DFT results

At the r²SCAN+rVV10 level, a single Mg adatom on Al(111) shows a shortest interatomic distance to Al at the top of the lowest hopping barrier of 2.78 Å, a z<sub>TS</sub> − z<sub>top</sub>(clean) for the lowest-barrier hop of 2.26 Å and a magnitude of the Hirshfeld atomic spin population N↑ − N↓ of the adatom at the easiest hop's saddle point of 0.00 Bohr magnetons.